Computed values

We ran the mean of r2SCAN and BEEF-vdW on O/Ti(0001) after exposure to 1000 L of O2 at 250 K (remark: a bulk oxide is more stable) and found that its ΔE_ads for the last O atoms to adsorb is -4.48 eV and its E_ads,avg(O) is -5.47 eV.

We ran the mean of r2SCAN and BEEF-vdW on oxygen on Os(0001), after 30 L of O2 at 200 K and found that its ΔE_ads for the last O atoms to adsorb is -1.77 eV and its E_ads,avg(O) is -2.13 eV.

When O* on Rh_ML/Pt(111) after O2 exposure (300 L, T = 600 K) is calculated with PET-MAD (a learned potential), the ΔE_ads for the last O atoms to adsorb is -1.89 eV and the E_ads,avg(O) is -2.79 eV.

We ran the mean of r2SCAN and BEEF-vdW on O/Rh(111) after exposure to 1 L of O2 at 450 K and found that its ΔE_ads for the last O atoms to adsorb is -1.97 eV and its E_ads,avg(O) is -2.00 eV.

When O* on Pt_ML/Ir(111) after O2 exposure (3 L, T = 350 K) is calculated with BEEF-vdW (VASP), the ΔE_ads for the last O atoms to adsorb is -0.55 eV and the E_ads,avg(O) is -0.47 eV.

We ran the mean of r2SCAN and BEEF-vdW on O* on Pt_ML/Ru(0001) after O2 exposure (1000 L, T = 400 K) and found that its ΔE_ads for the last O atoms to adsorb is -0.37 eV and its E_ads,avg(O) is -0.31 eV.

We ran r2SCAN (VASP, runs: 64) on O/Mo(110) after exposure to 56 L of O2 at 300 K and found that its ΔE_ads for the last O atoms to adsorb is -3.79 eV and its E_ads,avg(O) is -4.10 eV.

When O/Ta(110) after exposure to 1000 L of O2 at 400 K is calculated with PET-MAD (a learned potential), the ΔE_ads for the last O atoms to adsorb is -4.82 eV and the E_ads,avg(O) is -5.60 eV.

When O/Pd(111) after exposure to 10 L of O2 at 450 K is calculated with BEEF-vdW (VASP), the ΔE_ads for the last O atoms to adsorb is -1.22 eV and the E_ads,avg(O) is -1.24 eV.